Computed values

short-circuited TiN(111)/Hf₀.₅Zr₀.₅O₂(001)/TiN(111) capacitor with a polar Pca2_1 film and Ti-terminated electrodes, 8 cation planes thick, ordered alloy, rock-salt TiN strained to fit the film, abrupt single-domain model, polarization counted from cubic fluorite, with Nb in place of all the outermost cations and 1/2 O added for each outermost cation at its top interface, polarized toward the top interface; LDA on r2SCAN+rVV10 geometries (remark: the same calculation in HSE06 missed its lab check); electron barrier height for polarization directed away from the interface: 0.78 eV; φBn at the interface where P points from the film into the electrode: 1.10 eV; depth of the valence-band maximum below the electrode Fermi level (P away from the interface): 3.22 eV; hole barrier height for polarization directed toward the interface: 2.89 eV